According to rev-vdW-DF2, solid Zn(hmds)2 (molecular solid, space group: P21/c, formula units per primitive cell: 4) (remark: this method missed its lab check on differences between like compounds; probably too high, as the crystal has no thermal expansion or disorder; a very soft mode may overstate the entropy and pressure) has a sublimation entropy at 298 K and 1 bar of 264 J/(mol K). According to rev-vdW-DF2, solid Ga(C7H13N2)(Me)2 (C7H13N2 has SMILES CN=C(C)C=C(C)[N-]C) (molecular crystal, space group Pmmn, 2 formula units per primitive cell, hypothetical packing copied from the Al analogue) (remark: this method missed its lab check on differences between like compounds; probably too high, as the crystal has no thermal expansion or disorder) has a sublimation entropy at 298 K and 1 bar of 214 J/(mol K). According to rev-vdW-DF2, solid Cu(C9H15N2)2 (C9H15N2 has SMILES CCN=C(C)C=C1CCC[N-]1) (molecular solid, space group: C2/c, formula units per primitive cell: 2) (remark: this method missed its lab check on differences between like compounds; probably too high, as the crystal has no thermal expansion or disorder) has a sublimation entropy at 298 K and 1 bar of 259 J/(mol K). According to rev-vdW-DF2, the sublimation Sb2Cl10(s) → Sb2Cl10(g) (SMILES [Cl][Sb-]1([Cl])([Cl])([Cl])[Cl+][Sb-]([Cl])([Cl])([Cl])([Cl])[Cl+]1) (molecular solid, space group: P21/c, formula units per primitive cell: 4) (remark: this method missed its lab check on differences between like compounds; probably too high, as the crystal has no thermal expansion or disorder) has a sublimation entropy at 298 K and 1 bar of 201 J/(mol K). According to rev-vdW-DF2, the sublimation 1/2 Zr2(C6H18N4Si)2(NMe2)4(s) → ZrC10H30N6Si(g) (C6H18N4Si has SMILES CN(C)[Si]([N-2])(N(C)C)N(C)C) (molecular solid, space group: C2/c, formula units per primitive cell: 2) (remark: this method missed its lab check on differences between like compounds; probably too high, as the crystal has no thermal expansion or disorder) has a sublimation entropy at 298 K and 1 bar of 272 J/(mol K). According to rev-vdW-DF2, the sublimation 1/2 Ga2(C2H4S2)2(Me)2(s) → GaC3H7S2(g) (C2H4S2 has SMILES [S-]CC[S-]) (molecular crystal, space group P1̄, Z = 1 in the primitive cell) (remark: this method missed its lab check on differences between like compounds; probably too high, as the crystal has no thermal expansion or disorder; a free molecule has an imaginary mode) has a sublimation entropy at 298 K and 1 bar of 207 J/(mol K). According to rev-vdW-DF2, the sublimation 1/2 Ga2(C4H7O3)2(Me)4(s) → GaC6H13O3(g) (C4H7O3 has SMILES COC(=O)C(C)[O-]) (molecular solid, space group: P21/c, formula units per primitive cell: 2) (remark: this method missed its lab check on differences between like compounds; probably too high, as the crystal has no thermal expansion or disorder) has a sublimation entropy at 298 K and 1 bar of 233 J/(mol K). At the rev-vdW-DF2 level, solid C3H9B3Cl3N3 (SMILES CN1B(Cl)N(C)B(Cl)N(C)B1Cl) (molecular crystal, space group P-1, 4 formula units per primitive cell) (remark: this method missed its lab check on differences between like compounds; probably too high, as the crystal has no thermal expansion or disorder) shows a sublimation entropy at 298 K and 1 bar of 203 J/(mol K). At the rev-vdW-DF2 level, the sublimation 1/2 Ga2(dmae)2(Me)4(s) → GaC6H16NO(g) (molecular crystal, space group Pna21, hypothetical packing copied from the In analogue) (remark: this method missed its lab check on differences between like compounds; probably too high, as the crystal has no thermal expansion or disorder) shows a sublimation entropy at 298 K and 1 bar of 207 J/(mol K). At the rev-vdW-DF2 level, solid Pr(C5HMe4)3 (C5HMe4 has SMILES Cc1c(C)c(C)[cH-]c1C) (molecular crystal, space group R-3, 2 formula units per primitive cell) (remark: this method missed its lab check on differences between like compounds; probably too high, as the crystal has no thermal expansion or disorder) shows a sublimation entropy at 298 K and 1 bar of 239 J/(mol K). At the rev-vdW-DF2 level, solid In(CH2tBu)(acac)(Me) (CH2tBu has SMILES CC(C)(C)[CH2-]) (molecular solid, space group: P21/c, formula units per primitive cell: 4) (remark: this method missed its lab check on differences between like compounds; probably too high, as the crystal has no thermal expansion or disorder) shows a sublimation entropy at 298 K and 1 bar of 247 J/(mol K). According to rev-vdW-DF2, solid Ni(C4H7N2O2)2 (C4H7N2O2 has SMILES CC(=N[O-])C(C)=NO) (molecular crystal, space group C2/c) (remark: this method missed its lab check on differences between like compounds; probably too high, as the crystal has no thermal expansion or disorder; the crystal has an imaginary mode) has a sublimation entropy at 298 K and 1 bar of 220 J/(mol K). According to rev-vdW-DF2, solid Nb(NtBu)(NMe2)3 (molecular crystal, sp. gr. R3̄, Z_prim = 2, one ordered configuration of the disordered crystal) (remark: this method missed its lab check on differences between like compounds; probably too high, as the crystal has no thermal expansion or disorder) has a sublimation entropy at 298 K and 1 bar of 218 J/(mol K). At the rev-vdW-DF2 level, the sublimation 1/4 Zn4(dmae)4(Me)4(s) → ZnC5H13NO(g) (molecular solid, space group: P42/n, formula units per primitive cell: 2) (remark: this method missed its lab check on differences between like compounds; probably too high, as the crystal has no thermal expansion or disorder) shows a sublimation entropy at 298 K and 1 bar of 207 J/(mol K). At the rev-vdW-DF2 level, the sublimation Nb2Cl10(s) → Nb2Cl10(g) (molecular crystal, space group C2/m, 3 formula units per primitive cell) (remark: this method missed its lab check on differences between like compounds; probably too high, as the crystal has no thermal expansion or disorder) shows a sublimation entropy at 298 K and 1 bar of 209 J/(mol K). At the rev-vdW-DF2 level, solid Al(C3H9As)Br3 (C3H9As has SMILES C[As](C)C) (hypothetical molecular crystal, P21/m, primitive cell containing 2 f.u., structure prototype: the Ga analog) (remark: this method missed its lab check on differences between like compounds; probably too high, as the crystal has no thermal expansion or disorder) shows a sublimation entropy at 298 K and 1 bar of 204 J/(mol K).